Relaxed structures from a DFT study of Al on Ge's site at the 90° Shockley partial in Ge (Fd-3m)

They can include metastable forms and reference structures, such as a clean host or a free molecule. Learned potentials proposed many of the starting structures, and made any amorphous part.

The defect in the dipole's cell (AlGe575, charge -1), relaxed in r2SCAN:
576
Lattice="19.6666 -19.7399 -0.006 21.9507 19.7399 -0.0039 0 0 16.0607" pbc="T T T"
Ge 24.1 -13.554 0.039
Ge 19.501 -12.733 0.038
Ge 26.369 -12.688 0.027
Ge 12.455 -10.279 0.036
Ge 19.461 -10.27 -0.007
Ge 14.796 -9.449 -0.001
Ge 32.079 6.052 0.047
Ge 27.409 9.458 -0.003
Ge 29.746 10.291 0.033
Ge 15.838 12.7 0.032
Ge 22.711 12.746 0.039
Ge 18.104 13.57 0.042
Ge 25.023 13.567 0.049
Ge 21.935 -16.852 0.102
Ge 17.293 -16.014 0.095
Ge 17.187 -13.552 0.05
Ge 7.798 -6.944 0.057
Ge 10.129 -6.039 0.051
Ge 10.117 -3.516 0.072
Ge 33.169 -3.016 0.11
Ge 5.274 -2.868 0.116
Ge 36.937 2.882 0.109
Ge 9.039 3.029 0.115
Ge 32.09 3.529 0.068
Ge 4.538 3.732 0.101
Ge 34.412 6.956 0.051
Ge 18.003 16.023 0.1
Ge 24.919 16.028 0.095
Ge 20.272 16.868 0.105
Ge 39.627 -0.41 0.197
Ge 2.583 0.426 0.204
Ge 4.938 -0.407 0.27
Ge 37.272 0.422 0.265
Ge 32.724 -0.638 0.544
Ge 9.485 0.651 0.549
Ge 30.347 -0.656 1.486
Ge 11.861 0.668 1.492
Ge 16.444 -0.409 1.759
Ge 23.399 -0.406 1.822
Ge 18.807 0.415 1.824
Ge 25.76 0.424 1.759
Ge 29.78 -10.224 1.931
Ge 32.089 -7.089 1.929
Ge 25.227 -6.988 1.939
Ge 20.665 -6.165 1.942
Ge 27.528 -6.184 1.913
Ge 20.774 -3.702 1.898
Ge 27.588 -3.744 1.873
Ge 13.728 -3.627 1.896
Ge 29.901 -3.037 1.858
Ge 16.13 -2.856 1.887
Ge 23.107 -2.858 1.885
Ge 19.099 2.867 1.886
Ge 26.075 2.873 1.887
Ge 12.306 3.05 1.863
Ge 28.478 3.639 1.893
Ge 21.432 3.71 1.897
Ge 14.619 3.757 1.876
Ge 14.678 6.196 1.918
Ge 21.542 6.172 1.94
Ge 16.979 6.998 1.941
Ge 10.119 7.102 1.935
Ge 12.436 10.237 1.937
Ge 22.954 -12.728 2.042
Ge 15.972 -10.266 2.013
Ge 22.912 -10.271 1.999
Ge 18.306 -9.455 1.992
Ge 11.282 -9.421 2.041
Ge 25.206 -9.434 1.98
Ge 18.332 -6.988 1.952
Ge 11.303 -6.91 2.044
Ge 34.359 -6.245 2.039
Ge 13.663 -6.113 1.959
Ge 28.545 6.124 1.955
Ge 7.847 6.258 2.047
Ge 30.905 6.922 2.042
Ge 23.872 6.998 1.951
Ge 17.001 9.443 1.984
Ge 30.915 9.432 2.039
Ge 23.906 9.464 1.996
Ge 19.291 10.286 1.995
Ge 26.235 10.281 2.01
Ge 19.252 12.741 2.043
Ge 18.482 -16.844 2.112
Ge 20.773 -16.013 2.102
Ge 13.675 -13.581 2.069
Ge 20.659 -13.555 2.059
Ge 16.001 -12.741 2.055
Ge 6.586 -6.145 2.07
Ge 34.299 -3.813 2.105
Ge 6.506 -3.67 2.11
Ge 36.521 -2.883 2.112
Ge 8.825 -2.767 2.12
Ge 33.386 2.78 2.115
Ge 5.686 2.899 2.12
Ge 35.705 3.683 2.104
Ge 7.909 3.826 2.111
Ge 26.212 12.754 2.051
Ge 21.545 13.572 2.053
Ge 21.436 16.028 2.104
Ge 23.727 16.857 2.111
Ge 1.47 -0.419 2.204
Ge 40.74 0.431 2.198
Ge 36.162 -0.431 2.297
Ge 6.048 0.447 2.301
Ge 8.428 -0.324 2.486
Ge 33.781 0.337 2.48
Ge 12.928 -0.311 3.574
Ge 29.279 0.322 3.57
Ge 26.88 -0.416 3.741
Ge 15.327 0.426 3.745
Ge 19.927 -0.42 3.837
Ge 22.279 0.428 3.836
Ge 28.636 -9.443 3.94
Ge 28.632 -7.024 3.925
Ge 30.946 -6.322 3.924
Ge 24.112 -6.148 3.942
Ge 30.952 -3.92 3.89
Ge 17.278 -3.691 3.898
Ge 24.218 -3.689 3.897
Ge 19.642 -2.874 3.902
Ge 26.536 -2.861 3.872
Ge 12.56 -2.761 3.898
Ge 29.65 2.772 3.892
Ge 15.669 2.872 3.875
Ge 22.565 2.883 3.9
Ge 17.988 3.697 3.898
Ge 24.925 3.708 3.902
Ge 11.256 3.933 3.896
Ge 18.091 6.156 3.943
Ge 11.26 6.335 3.931
Ge 13.575 7.037 3.93
Ge 13.579 9.456 3.949
Ge 26.368 -12.688 4.042
Ge 12.448 -10.279 4.045
Ge 19.444 -10.258 4.012
Ge 26.348 -10.253 3.988
Ge 21.768 -9.451 4.006
Ge 14.783 -9.449 4.012
Ge 14.826 -6.963 3.969
Ge 21.802 -6.99 3.957
Ge 17.178 -6.151 3.951
Ge 25.029 6.175 3.952
Ge 20.402 6.996 3.953
Ge 27.383 6.974 3.968
Ge 20.433 9.456 3.998
Ge 27.413 9.458 4.013
Ge 15.869 10.266 3.996
Ge 22.744 10.285 4.009
Ge 29.753 10.291 4.048
Ge 15.836 12.7 4.047
Ge 21.938 -16.863 4.113
Ge 17.293 -16.013 4.112
Ge 17.19 -13.55 4.071
Ge 24.098 -13.553 4.061
Ge 19.502 -12.726 4.065
Ge 7.8 -6.944 4.072
Ge 10.132 -6.041 4.066
Ge 10.119 -3.517 4.087
Ge 33.17 -3.016 4.125
Ge 5.275 -2.869 4.132
Ge 36.937 2.882 4.126
Ge 9.037 3.03 4.131
Ge 32.09 3.529 4.083
Ge 4.537 3.733 4.117
Ge 32.08 6.052 4.062
Ge 34.412 6.956 4.068
Ge 22.711 12.747 4.055
Ge 18.103 13.569 4.057
Ge 25.022 13.568 4.064
Ge 18.003 16.022 4.114
Ge 24.918 16.03 4.111
Ge 20.272 16.867 4.12
Ge 39.626 -0.412 4.212
Ge 2.586 0.419 4.216
Ge 4.94 -0.41 4.285
Ge 37.272 0.421 4.281
Ge 32.724 -0.637 4.559
Ge 9.485 0.652 4.564
Ge 30.347 -0.656 5.501
Ge 11.861 0.668 5.506
Ge 16.446 -0.415 5.778
Ge 23.399 -0.406 5.837
Ge 18.807 0.413 5.84
Ge 25.76 0.424 5.774
Ge 29.776 -10.224 5.949
Ge 32.087 -7.089 5.944
Ge 18.324 -6.999 5.949
Ge 27.528 -6.183 5.928
Ge 20.774 -3.708 5.912
Ge 27.589 -3.743 5.888
Ge 13.731 -3.63 5.913
Ge 29.902 -3.037 5.873
Ge 16.135 -2.864 5.907
Ge 23.106 -2.858 5.901
Ge 19.099 2.865 5.902
Ge 26.076 2.873 5.902
Ge 12.306 3.049 5.878
Ge 28.479 3.639 5.909
Ge 21.432 3.709 5.912
Ge 14.619 3.756 5.891
Ge 14.677 6.195 5.933
Ge 15.979 -10.255 6.009
Ge 22.928 -10.26 6.024
Ge 18.303 -9.452 6.018
Ge 25.216 -9.435 5.985
Ge 25.229 -6.988 5.954
Ge 20.66 -6.17 5.963
Ge 13.667 -6.116 5.975
Ge 28.547 6.125 5.971
Ge 21.542 6.171 5.956
Ge 16.978 6.998 5.956
Ge 23.873 6.998 5.966
Ge 10.118 7.102 5.95
Ge 17 9.444 5.998
Ge 23.907 9.464 6.011
Ge 12.432 10.236 5.955
Ge 19.29 10.286 6.01
Ge 26.236 10.281 6.025
Ge 18.482 -16.845 6.129
Ge 20.778 -16.023 6.107
Ge 13.681 -13.579 6.085
Ge 20.654 -13.574 6.083
Ge 16.006 -12.734 6.075
Ge 22.944 -12.721 6.058
Ge 11.291 -9.422 6.06
Ge 11.307 -6.911 6.061
Ge 34.358 -6.246 6.055
Ge 6.587 -6.145 6.085
Ge 34.298 -3.814 6.12
Ge 6.507 -3.67 6.125
Ge 36.52 -2.886 6.127
Ge 8.826 -2.767 6.135
Ge 33.385 2.781 6.129
Ge 5.684 2.898 6.135
Ge 35.704 3.684 6.119
Ge 7.907 3.827 6.126
Ge 7.846 6.259 6.062
Ge 30.907 6.922 6.057
Ge 30.921 9.433 6.057
Ge 19.252 12.742 6.059
Ge 26.212 12.754 6.066
Ge 21.545 13.572 6.069
Ge 21.437 16.029 6.119
Ge 23.727 16.859 6.127
Ge 1.471 -0.417 6.22
Ge 40.739 0.431 6.213
Ge 36.16 -0.435 6.311
Ge 6.048 0.446 6.316
Ge 8.428 -0.324 6.501
Ge 33.781 0.337 6.495
Ge 12.928 -0.311 7.589
Ge 29.282 0.325 7.584
Ge 26.884 -0.411 7.756
Ge 15.326 0.426 7.76
Ge 28.63 -7.024 7.94
Ge 30.945 -6.322 7.94
Ge 30.951 -3.92 7.906
Ge 17.283 -3.707 7.92
Ge 24.227 -3.68 7.911
Ge 19.642 -2.877 7.916
Ge 26.542 -2.854 7.887
Ge 12.56 -2.762 7.912
Ge 19.927 -0.422 7.853
Ge 22.279 0.427 7.851
Ge 29.653 2.774 7.908
Ge 15.669 2.872 7.889
Ge 22.565 2.882 7.915
Ge 17.988 3.697 7.913
Ge 24.926 3.708 7.917
Ge 11.256 3.933 7.911
Ge 11.26 6.335 7.946
Ge 13.575 7.036 7.945
Al 19.462 -10.273 8.023
Ge 26.338 -10.252 8.007
Ge 14.807 -9.453 8.029
Ge 21.767 -9.44 8.008
Ge 28.628 -9.444 7.959
Ge 14.832 -6.967 7.986
Ge 21.826 -6.993 7.967
Ge 17.189 -6.174 7.969
Ge 24.12 -6.133 7.955
Ge 18.091 6.156 7.958
Ge 25.03 6.174 7.968
Ge 20.402 6.996 7.968
Ge 27.384 6.973 7.983
Ge 13.579 9.455 7.964
Ge 20.433 9.456 8.012
Ge 27.414 9.458 8.027
Ge 15.869 10.266 8.011
Ge 22.744 10.285 8.024
Ge 21.935 -16.855 8.132
Ge 17.279 -16.022 8.125
Ge 17.206 -13.568 8.081
Ge 24.097 -13.552 8.069
Ge 19.505 -12.729 8.073
Ge 26.366 -12.687 8.057
Ge 12.465 -10.277 8.066
Ge 7.8 -6.945 8.087
Ge 10.133 -6.041 8.081
Ge 10.12 -3.518 8.102
Ge 33.169 -3.017 8.14
Ge 5.275 -2.868 8.146
Ge 36.93 2.871 8.14
Ge 9.037 3.03 8.146
Ge 32.092 3.53 8.098
Ge 4.536 3.734 8.132
Ge 32.083 6.053 8.077
Ge 34.415 6.957 8.082
Ge 29.753 10.29 8.063
Ge 15.836 12.7 8.063
Ge 22.711 12.747 8.07
Ge 18.103 13.57 8.073
Ge 25.023 13.568 8.079
Ge 18.002 16.023 8.13
Ge 24.918 16.03 8.126
Ge 20.271 16.867 8.135
Ge 39.625 -0.412 8.227
Ge 2.585 0.425 8.234
Ge 4.939 -0.409 8.3
Ge 37.267 0.414 8.296
Ge 32.724 -0.638 8.574
Ge 9.485 0.652 8.579
Ge 30.347 -0.656 9.516
Ge 11.861 0.668 9.521
Ge 16.446 -0.415 9.792
Ge 25.76 0.424 9.789
Ge 27.528 -6.183 9.945
Ge 20.774 -3.709 9.927
Ge 27.589 -3.743 9.903
Ge 13.731 -3.63 9.928
Ge 29.902 -3.037 9.889
Ge 16.134 -2.864 9.919
Ge 23.106 -2.858 9.914
Ge 23.399 -0.406 9.852
Ge 18.807 0.413 9.854
Ge 19.099 2.865 9.917
Ge 26.076 2.873 9.918
Ge 12.306 3.049 9.893
Ge 28.479 3.639 9.924
Ge 21.432 3.709 9.927
Ge 14.619 3.756 9.905
Ge 14.677 6.195 9.947
Ge 22.926 -10.261 10.005
Ge 29.776 -10.224 9.964
Ge 18.3 -9.459 10.018
Ge 25.215 -9.435 10.019
Ge 32.087 -7.089 9.959
Ge 18.325 -7.002 9.997
Ge 25.229 -6.989 9.966
Ge 20.659 -6.171 9.962
Ge 13.667 -6.116 9.987
Ge 28.547 6.125 9.986
Ge 21.543 6.171 9.971
Ge 16.978 6.998 9.971
Ge 23.873 6.998 9.981
Ge 10.118 7.102 9.966
Ge 17 9.444 10.013
Ge 23.907 9.464 10.026
Ge 12.432 10.236 9.97
Ge 19.29 10.286 10.025
Ge 26.236 10.281 10.04
Ge 18.482 -16.846 10.138
Ge 20.778 -16.023 10.14
Ge 13.681 -13.58 10.098
Ge 20.655 -13.576 10.069
Ge 16.005 -12.735 10.073
Ge 22.944 -12.722 10.068
Ge 15.977 -10.256 10.059
Ge 11.291 -9.422 10.074
Ge 11.307 -6.911 10.076
Ge 34.358 -6.246 10.07
Ge 6.587 -6.145 10.1
Ge 34.298 -3.814 10.135
Ge 6.506 -3.67 10.14
Ge 36.52 -2.886 10.144
Ge 8.826 -2.767 10.15
Ge 33.385 2.78 10.146
Ge 5.684 2.898 10.149
Ge 35.704 3.683 10.132
Ge 7.907 3.827 10.141
Ge 7.846 6.259 10.076
Ge 30.907 6.922 10.072
Ge 30.921 9.432 10.072
Ge 19.252 12.742 10.073
Ge 26.212 12.755 10.081
Ge 21.545 13.572 10.084
Ge 21.437 16.029 10.134
Ge 23.728 16.859 10.142
Ge 1.471 -0.417 10.236
Ge 40.738 0.431 10.228
Ge 36.16 -0.435 10.329
Ge 6.048 0.446 10.331
Ge 8.428 -0.324 10.516
Ge 33.78 0.337 10.511
Ge 12.927 -0.311 11.604
Ge 29.279 0.321 11.6
Ge 26.88 -0.416 11.771
Ge 15.326 0.427 11.774
Ge 30.951 -3.92 11.921
Ge 17.278 -3.691 11.94
Ge 24.218 -3.689 11.925
Ge 19.642 -2.874 11.929
Ge 26.536 -2.862 11.901
Ge 12.559 -2.761 11.927
Ge 19.927 -0.42 11.868
Ge 22.279 0.428 11.866
Ge 29.65 2.771 11.923
Ge 15.669 2.872 11.904
Ge 22.565 2.883 11.931
Ge 17.988 3.697 11.928
Ge 24.925 3.708 11.932
Ge 11.256 3.933 11.926
Ge 19.444 -10.26 12.035
Ge 26.348 -10.253 12.025
Ge 21.768 -9.452 12.013
Ge 14.782 -9.45 12.047
Ge 28.636 -9.443 11.978
Ge 14.826 -6.963 12.003
Ge 21.801 -6.99 11.977
Ge 28.632 -7.024 11.956
Ge 30.946 -6.322 11.956
Ge 17.178 -6.152 11.984
Ge 24.112 -6.149 11.968
Ge 18.091 6.156 11.972
Ge 25.029 6.175 11.983
Ge 11.26 6.335 11.961
Ge 13.576 7.037 11.96
Ge 20.402 6.996 11.983
Ge 27.383 6.974 11.998
Ge 13.579 9.456 11.979
Ge 20.434 9.456 12.027
Ge 27.413 9.458 12.042
Ge 15.869 10.266 12.026
Ge 22.744 10.285 12.039
Ge 17.293 -16.013 12.138
Ge 17.19 -13.551 12.09
Ge 24.099 -13.553 12.078
Ge 19.502 -12.727 12.073
Ge 26.368 -12.688 12.073
Ge 12.448 -10.279 12.088
Ge 7.8 -6.944 12.102
Ge 10.132 -6.041 12.095
Ge 10.119 -3.517 12.118
Ge 32.09 3.529 12.113
Ge 4.537 3.733 12.147
Ge 32.08 6.052 12.092
Ge 34.412 6.956 12.095
Ge 29.753 10.291 12.078
Ge 15.836 12.7 12.078
Ge 22.711 12.747 12.084
Ge 18.103 13.569 12.088
Ge 25.022 13.569 12.094
Ge 18.003 16.022 12.146
Ge 24.918 16.03 12.141
Ge 21.938 -16.863 12.15
Ge 33.17 -3.016 12.156
Ge 5.275 -2.869 12.162
Ge 39.626 -0.412 12.243
Ge 36.937 2.882 12.154
Ge 9.037 3.03 12.16
Ge 20.272 16.867 12.151
Ge 4.94 -0.41 12.316
Ge 2.586 0.42 12.253
Ge 37.271 0.421 12.31
Ge 32.723 -0.638 12.59
Ge 9.485 0.652 12.594
Ge 30.346 -0.657 13.532
Ge 11.861 0.669 13.536
Ge 16.444 -0.409 13.81
Ge 25.76 0.424 13.804
Ge 20.774 -3.702 13.942
Ge 27.587 -3.744 13.918
Ge 13.728 -3.627 13.945
Ge 29.9 -3.038 13.904
Ge 16.13 -2.856 13.939
Ge 23.107 -2.858 13.929
Ge 23.399 -0.406 13.867
Ge 18.807 0.415 13.869
Ge 19.099 2.867 13.932
Ge 26.075 2.873 13.933
Ge 12.306 3.05 13.907
Ge 28.478 3.639 13.939
Ge 21.432 3.71 13.942
Ge 14.619 3.757 13.92
Ge 22.912 -10.272 14.031
Ge 29.78 -10.224 13.982
Ge 18.306 -9.456 14.045
Ge 25.206 -9.434 14.023
Ge 32.088 -7.089 13.975
Ge 18.332 -6.988 13.995
Ge 25.227 -6.988 13.981
Ge 20.664 -6.165 13.982
Ge 27.527 -6.184 13.959
Ge 13.663 -6.113 14.004
Ge 28.545 6.124 14.001
Ge 14.678 6.196 13.962
Ge 21.542 6.172 13.986
Ge 16.979 6.999 13.985
Ge 23.872 6.998 13.996
Ge 10.119 7.102 13.981
Ge 17.001 9.444 14.028
Ge 23.906 9.464 14.041
Ge 12.436 10.237 13.987
Ge 19.291 10.286 14.04
Ge 20.773 -16.014 14.145
Ge 13.674 -13.581 14.113
Ge 20.659 -13.556 14.091
Ge 16.001 -12.741 14.094
Ge 22.954 -12.728 14.083
Ge 15.972 -10.267 14.055
Ge 11.282 -9.421 14.093
Ge 11.303 -6.91 14.092
Ge 34.359 -6.245 14.086
Ge 6.586 -6.145 14.115
Ge 35.705 3.683 14.147
Ge 7.848 6.258 14.092
Ge 30.905 6.922 14.087
Ge 30.915 9.432 14.09
Ge 26.235 10.281 14.054
Ge 19.252 12.741 14.089
Ge 26.212 12.754 14.095
Ge 21.545 13.572 14.099
Ge 21.437 16.028 14.149
Ge 18.482 -16.844 14.155
Ge 34.299 -3.813 14.151
Ge 6.506 -3.67 14.155
Ge 36.521 -2.883 14.158
Ge 8.824 -2.767 14.165
Ge 40.74 0.431 14.243
Ge 33.385 2.78 14.16
Ge 5.686 2.899 14.165
Ge 7.909 3.826 14.157
Ge 23.728 16.858 14.158
Ge 1.47 -0.419 14.253
Ge 36.162 -0.431 14.342
Ge 6.048 0.447 14.347
Ge 8.428 -0.324 14.531
Ge 33.781 0.337 14.526
Ge 12.927 -0.309 15.619
Ge 29.279 0.321 15.615
Ge 26.88 -0.416 15.787
Ge 15.324 0.433 15.79
Ge 30.951 -3.921 15.936
Ge 17.28 -3.697 15.949
Ge 24.218 -3.689 15.942
Ge 19.642 -2.874 15.946
Ge 26.537 -2.862 15.917
Ge 12.557 -2.759 15.943
Ge 19.926 -0.42 15.883
Ge 22.279 0.428 15.882
Ge 29.65 2.772 15.938
Ge 15.668 2.877 15.92
Ge 22.565 2.882 15.946
Ge 17.988 3.698 15.944
Ge 24.925 3.708 15.947
Ge 11.257 3.933 15.941
Ge 26.337 -10.253 16.037
Ge 21.775 -9.448 16.04
Ge 28.628 -9.444 15.989
Ge 14.826 -6.963 16.016
Ge 21.802 -6.987 15.997
Ge 28.63 -7.024 15.971
Ge 30.946 -6.322 15.97
Ge 17.181 -6.163 15.999
Ge 24.114 -6.148 15.985
Ge 18.091 6.157 15.988
Ge 25.028 6.174 15.998
Ge 11.261 6.334 15.976
Ge 13.577 7.036 15.975
Ge 20.402 6.996 15.998
Ge 27.382 6.973 16.014
Ge 13.583 9.455 15.994
Ge 20.434 9.456 16.043
Ge 15.872 10.266 16.041
Ge 22.744 10.284 16.054
